Computed values

Compound  System  Functional  Remark  Result
(OH + H)/Ge(100)-(2×1) (one pair per dimer, all OH on one side of the row)  F atom (in ClF, which has no bond to the surface; bonded to Cl; accepting an H bond from O) of reacted ClF3 (split into ClF (with no bond to the surface) and 2 × F (on Ge)), coverage 0.78 × 10¹⁴ cm⁻²  r2SCAN ΔSCF on r2SCAN+rVV10 geometries  other products may be lower; less sure, as electrons probably drifted into a level that the hole pulls down; a charge-transfer final state, so the main line may lie higher  BE(F 1s) relative to E<sub>vac</sub> of the surface prior to adsorption (single-line experimental calibration) 689.55 eV
bare W(110) slab  F atom (bonded to B, and to W of the surface; one of 3 alike) of intact adsorbed BF3, coverage 0.88 × 10¹⁴ cm⁻²  PBEsol ΔSCF on r2SCAN+rVV10 geometries  its lab check passed, but had no case like this  F 1s core-level binding energy relative to E<sub>F</sub> (calibrated against one experimental peak) 686.12 eV
clean anatase-TiO<sub>2</sub>(101) slab  F atom (bonded to Ti of the surface; F-surface Ti 1.77 Å) of reacted XeF2 (split into Xe (with no bond to the surface) and 2 × F (on Ti)), coverage 0.86 × 10¹⁴ cm⁻²  HSE06 ΔSCF on r2SCAN+rVV10 geometries  its lab check passed, but had no case like this; other products may be lower  BE(F 1s) relative to E<sub>vac</sub> of the surface prior to adsorption (single-line experimental calibration) 689.25 eV
SiO<sub>2</sub> on (001) silicon  added F atom (bonded to 1 Si at 1.61 Å; 0.6 Å into the amorphous SiO2 from the interface) at a Si dangling bond (backed by three Si, a model of the Pb1 centre) with added F (charge 0; at the interface) in a stack  PBEsol ΔSCF on HSE06 geometries  atoms' shifts narrowly missed their lab check; one small model of the interface  F 1s peak position in binding energy (zero at the Si VBM, one-point experimental calibration) 685.41 eV
clean C54-TiSi<sub>2</sub>(001)  F atom (bonded to Si, and to Ti of the surface) of intact adsorbed SiF2, coverage 0.64 × 10¹⁴ cm⁻²  RPBE ΔSCF on r2SCAN+rVV10 geometries  its lab check passed, but had no case like this; the thin slab distorts; the surface is metastable, as it has a lower form; a bond of the surface opens  F 1s core-level binding energy relative to E<sub>F</sub> (calibrated against one experimental peak) 685.87 eV
(10-10) surface of AlN with one OH group bound to each outermost aluminum atom and one hydrogen atom to each outermost nitrogen atom  F atom (in F6W; bonded to W, and to Al of the surface; one of 2 alike) of reacted WF6 (turned into F6OW (with O from the slab, on Al)), coverage 1.08 × 10¹⁴ cm⁻²  HSE06 ΔSCF on r2SCAN+rVV10 geometries  its lab check passed, but had no case like this; the surface is metastable, as it has a lower form; other products may be lower  BE(F 1s) relative to E<sub>vac</sub> of the surface prior to adsorption (single-line experimental calibration) 690.47 eV
bare Ir(111) slab  F atom (bonded to Ta, and to Ir of the surface; one of 2 alike) of intact adsorbed TaF5, coverage 0.98 × 10¹⁴ cm⁻²  RPBE ΔSCF on r2SCAN+rVV10 geometries  its lab check passed, but had no case like this  F 1s core-level binding energy relative to E<sub>F</sub> (calibrated against one experimental peak) 683.93 eV
clean β-Si<sub>3</sub>N<sub>4</sub>(0001) surface  F atom (bonded to Si; the lower in binding energy of 2 such) of intact adsorbed SiF4, coverage 0.67 × 10¹⁴ cm⁻²  PBEsol ΔSCF on r2SCAN+rVV10 geometries  its lab check passed, but had no case like this; the surface is metastable, as it has a lower form; partly dissociated, with a bond stretched by over 18%; at best metastable, as a reacted form is lower  BE(F 1s) relative to E<sub>vac</sub> of the surface prior to adsorption (single-line experimental calibration) 692.91 eV
distorted form of the adsorbate-free c-TaN(100) surface  F atom (bonded to Ta of the surface) of reacted CF3 (split into CF2 (on Ta) and F (on Ta)), coverage 0.65 × 10¹⁴ cm⁻²  RPBE ΔSCF on r2SCAN+rVV10 geometries  its lab check passed, but had no case like this; the thin slab distorts; the surface is metastable, as it has a lower form; the slab is probably too thin, so it may be 0.4 eV off; other products may be lower  F 1s core-level binding energy relative to E<sub>F</sub> (calibrated against one experimental peak) 684.22 eV
bare monoclinic ZrO2(-111)  F atom (bonded to S; one of 5 alike) of intact adsorbed SF6, coverage 0.75 per nm²  HSE06 ΔSCF on r2SCAN+rVV10 geometries  its lab check passed, but had no case like this; less sure, as electrons probably drifted into a level that the hole pulls down  BE(F 1s) relative to E<sub>vac</sub> of the surface prior to adsorption (single-line experimental calibration) 694.55 eV
fluorinated wurtzite ZnO(10-10) (F coverage 11.9 nm⁻²)  surface F atom (bonded to Zn, and to Mo of the adsorbate; 0.1 Å below the adsorbate-free surface's top heavy atom) beside intact adsorbed MoO2Cl2, coverage 0.75 × 10¹⁴ cm⁻²  PBEsol ΔSCF on r2SCAN+rVV10 geometries  its lab check passed, but had no case like this; the surface is metastable, as it has a lower form; partly dissociated, with a bond stretched by over 18%; at best metastable, as a reacted form is lower; a bond of the surface opens  BE(F 1s) relative to E<sub>vac</sub> of the surface prior to adsorption (single-line experimental calibration) 691.26 eV
bare Co(0001)  F atom (bonded to 3 Co of the surface) of reacted CF2 (split into CF (on Co) and F (on Co)), coverage 1.19 per nm²  RPBE ΔSCF on r2SCAN+rVV10 geometries  its lab check passed, but had no case like this; other products may be lower  F 1s core-level binding energy relative to E<sub>F</sub> (calibrated against one experimental peak) 683.75 eV